Calculated properties

Within r²SCAN ΔSCF on r²SCAN+rVV10 geometries, an O atom (bonded to C and Si) of intact adsorbed Si(OEt)4 on hydroxylated monoclinic ZrO2(-111), with 4.5 bridging OH per nm² (coverage 0.75 per nm²) (remark: its lab check passed, but had no case like this; a bond of the surface opens) is found to have an O 1s core-level binding energy (CLBE, from the surface's pre-adsorption vacuum level, aligned to one measured peak) of 536.78 eV, an O 1s BE shift from the substrate signal of 2.12 eV, a ΔBE_initial(O 1s) vs. substrate peak of 0.62 eV and an O 1s final-state shift vs. the substrate line of 1.50 eV. Within HSE06 ΔSCF on r²SCAN+rVV10 geometries, a surface O atom (bonded to H and Si, and to Ga of the adsorbate; donating an H bond to O; 0.1 Å below the adsorbate-free surface's top heavy atom) beside the adsorbed product of the step O-GaCl2* + Sb(SiMe3)3 → O-GaCl(Sb(SiMe3)2)* + SiMe3Cl (earlier: GaCl3 monomer binds at O-H and loses Cl as HCl) on hydroxylated α-cristobalite SiO<sub>2</sub>(101) (single silanols, 4.9 OH/nm²) (θ = 0.61 nm⁻²) (remark: its lab check passed, but had no case like this; the product may have lower forms; less sure, as electrons probably drifted into a level that the hole pulls down) is found to have an O 1s core-level binding energy (CLBE, from the surface's pre-adsorption vacuum level, aligned to one measured peak) of 539.19 eV and an O 1s BE shift from the substrate signal of 1.24 eV.